Computed values

MgLa$_{2}$O$_{4}$ (I4/mmm, No. 139), +1.6% (001) biaxial strain by DFT (PBEsol) => volume 14 Å³/atom
Rb2VI6O18 (P-1) by PBE+U => volume 17 Å³/atom
SnC (P$\bar{6}$m2, No. 187) by DFT (PBE) => volume 15 Å³/atom
CsCl-type SiRu by DFT-LDA => volume 12 Å³/atom